Computed values

Formula & Space group & Case & Functional & V/N [Å3/atom] \\
\hline
rhombohedral ordered ZnS0.5Te0.5 & R3m & -1.5% uniaxial strain along [0001] & PBEsol & 23.3 \\